Simulation summary

When dimorphite (tetraarsenic trisulfide) (Pnma, #62) (element: As) is calculated with r2SCAN-L, the mean shielding of ⁷⁵As is 971 ppm.